[r²SCAN] In7GaAl2P8Sb2 in Pm: mixing enthalpy with respect to R3m In4AlP4Sb and R3m Ga4AlP4Sb = 9.984 meV per atom